Calculated properties

Formula	Symmetry	Case	Method	Remark	Conduction-band effective mass [m_e]	measured
TiGeSi2N4O2	P1	+1% uniaxial strain along [010]	DFT-LDA	doubtful	1.37	-
GaBP$_2$	#115	-	DFT (r2SCAN)	-	0.26	-
Cd4SeTe3	Cm	-2.4% biaxial strain in the (100) plane	mBJ	-	0.16	-
Al$_4$GaBN$_6$	#8	pressure: 3 GPa	DFT (PBE)	-	0.36	-
Na$_3$PS$_2$Se$_2$	#42	-	DFT-LDA	-	0.55	-
tetragonal TiBaO$_3$	#99	lattice parameters set to PbTiO$_3$ values	DFT (PBE)	doubtful: it relaxed to a cell whose proportions differ from the given one's by over 8%	0.71	unstrained TiBaO3 (P4mm): electron mass = 6.5 m_e
Ti$_3$HfO$_8$	#10	-	GFN1-xTB (tight binding)	-	1.43	-
Bi2Se2ICl	Pmn21	-	PBE+D3(BJ)	-	0.31	-
Al$_3$InS$_6$	#8	-	DFT (r2SCAN)	-	0.56	-
PbTiO3	Pm-3m	on the lattice of PbHfO3	DFT (PBEsol)	doubtful	0.75	-
SnTiPb$_2$O$_6$	#123	-	DFT (PBE)	doubtful	0.75	-
BiNi$_2$Y$_2$Sb	#160	-	LAK	-	0.66	-